Computed values

scandium orthotantalate (ScTaO4) (No. 119) by DFT (PBEsol) (remark: without LO-TO splitting) → ω_max(Γ) 676 cm^-1
InGa2Sb3 (No. 119) by DFT-LDA (remark: without LO-TO splitting) → ω_max(Γ) 213 cm^-1
InGaNAs (No. 160) by DFT (PBE) (remark: without LO-TO splitting) → ω_max(Γ) 522 cm^-1
PtNiGeSi (No. 25) by PET-OMat-S (machine-learned potential) (remark: without LO-TO splitting) → ω_max(Γ) 373 cm^-1
InGa2Al2P5 (No. 160) by DFT (PBEsol) (remark: without LO-TO splitting) → ω_max(Γ) 460 cm^-1
IrNi2Cu (No. 47) by DFT (PBEsol) (remark: without LO-TO splitting) → ω_max(Γ) 260 cm^-1
HfSiC2 (No. 156) by DFT (PBE) (remark: without LO-TO splitting) → ω_max(Γ) 808 cm^-1
Sb4SeTe5 (No. 8) by PET-OMat-S (machine-learned potential) (remark: without LO-TO splitting) → ω_max(Γ) 167 cm^-1
Zn4S3Te (No. 156) by PET-OMat-S (machine-learned potential) (remark: without LO-TO splitting) → ω_max(Γ) 317 cm^-1
Hg2Zn3S5 (No. 160) by Stillinger-Weber (force field) (remark: without LO-TO splitting) → ω_max(Γ) 455 cm^-1
ScSbSe2Te (R3m) by PBE+D3(BJ) (remark: without LO-TO splitting) → ω_max(Γ) 254 cm^-1
InGaSeTe (No. 156) by PET-MAD-S 1.6+D3(BJ) (machine-learned potential) (remark: without LO-TO splitting) → ω_max(Γ) 258 cm^-1
HfZrSi2 (No. 31) by PET-OMAD-S (machine-learned potential) (remark: without LO-TO splitting) → ω_max(Γ) 396 cm^-1
Zn6SeTe5 (C2) by SevenNet-0+D3(BJ) (machine-learned potential) (remark: without LO-TO splitting) → ω_max(Γ) 189 cm^-1
Li2TaNbO6 (No. 148) by SevenNet-0 (machine-learned potential) (remark: without LO-TO splitting) → ω_max(Γ) 859 cm^-1
MgPbSeTe (No. 160) by PET-MAD-S 1.6 (machine-learned potential) (remark: without LO-TO splitting) → ω_max(Γ) 204 cm^-1